At the LAK on r2SCAN geometries level, an O atom (bonded to 1 In and 2 Ga; 2.93 Å from the defect) at an O vacancy holding two H (charge 0; as two H on metals; the missing O was bonded to 3 Zn; nearest metals Zn at 1.6 Å, Zn at 2.1 Å, Zn at 2.3 Å, Zn at 3.1 Å and In at 3.7 Å) in a-InGaZnO4 (cooling rate 270 K/ps) (remark: such values missed their lab check; a learned potential made the glass) shows a ¹⁷O NMR quadrupolar coupling parameter C_Q of 4.40 MHz.